First-principles data

When NaBi₂FeS₅ (No. 66) is calculated with r2SCAN meta-GGA, the D_calc is 5.01 g/cm³, the formation energy ΔEcp relative to the most competing phases is 84 meV atom⁻¹ and the cohesion energy is 3.36 eV/atom. We ran r2SCAN meta-GGA on Ni₂F₇ (No. 139) and found that its D_calc is 3.88 g/cm³, its formation energy ΔEcp relative to the most competing phases is 97 meV atom⁻¹, its cohesion energy is 3.36 eV/atom and its density of states at the Fermi level is 0.30 per eV per atom. When KVCl3 (Pnma) is calculated with r²SCAN+U+rVV10, the D_calc is 2.78 g/cm³ and the formation energy ΔEcp relative to the most competing phases is 22 meV atom⁻¹. When Tl2AgTaS4 (C2) is calculated with r²SCAN+rVV10, the D_calc is 6.47 g/cm³, the formation energy ΔEcp relative to the most competing phases is 26 meV atom⁻¹ and the cohesion energy is 4.26 eV/atom.